DFT results

[ωB97X-D3(BJ)] gaseous Rh(EtCp)(CO)⁺, doublet, cation of: carbonyl(ethylcyclopentadienyl)rhodium: Hirshfeld charge on Rh = 0.46 e, EtCp ligand charge (Hirshfeld) = 0.43 e, sum of Hirshfeld atomic charges over the CO ligand = 0.11 e, integrated spin density on the Rh atom (Hirshfeld partitioning) = 0.66, Hirshfeld spin population on the ethylcyclopentadienyl ligand = 0.28, Hirshfeld spin population on the carbonyl ligand = 0.06
[ωB97X-D3(BJ)] gaseous RhF(OH), name: fluoro(hydroxo)rhodium: Hirshfeld charge on Rh = 0.55 e, Hirshfeld charge on F = -0.34 e, Hirshfeld (stockholder) charge of coordinated OH = -0.22 e, integrated spin density on the Rh atom (Hirshfeld partitioning) = 2.44, integrated spin density on the F atom (Hirshfeld partitioning) = 0.22, Hirshfeld spin population on the hydroxo ligand = 0.34
[ωB97X-D3(BJ)] gaseous RhCp(C2Me2)(CO)⁻, doublet, rearranged, anion of: (2-butyne)(carbonyl)(cyclopentadienyl)rhodium: Hirshfeld charge on Rh = 0.26 e, integrated spin density on the Rh atom (Hirshfeld partitioning) = 0.72
[ωB97X-D3(BJ)] gaseous Rh(MeCp)⁻, quartet, anion of: (methylcyclopentadienyl)rhodium: Hirshfeld charge on Rh = -0.37 e, net charge on the methylcyclopentadienyl ligand from Hirshfeld population analysis = -0.63 e, integrated spin density on the Rh atom (Hirshfeld partitioning) = 2.59, integrated Hirshfeld spin density on the methylcyclopentadienyl ligand = 0.41